DFT results

CdZnSe₂ [P6₃mc], ε_biax = -1.5% in the (0001) plane by Stillinger-Weber (force field) → softest optical mode frequency at q = 0 (negative if unstable) 45.30 cm⁻¹
Fe2IrNi [P4/mmm] by DFT (PBE) (remark: doubtful) → formation energy 0.05 eV per atom
RbMnSn₄ [Pnma] by DFT (PBE) → length of lattice vector a 8.889 angstrom, cell length b 4.508 angstrom, c-axis length 19.61 angstrom
Cu₂ScAlO₄ [P3̄m1] by DFT (PBE) → electron effective mass m* 0.58 m_e
CePbSc₂O₆ [R32] by SevenNet-0 (machine-learned potential) → softest optical mode frequency at q = 0 (negative if unstable) -126.5 cm⁻¹
Al2NP [R3m], +1% biaxial strain in the (0001) plane by PET-OMat-S+D3(BJ) (machine-learned potential) (remark: without LO-TO splitting) → ω_max(Γ) 645 cm⁻¹
GaTe, two-dimensional structure by DFT-LDA (remark: without LO-TO splitting) → ω_max(Γ) 291 cm⁻¹
Pb₂TiZrO₆ [P4mm] by DFT (PBEsol) → formation energy -2.48 eV per atom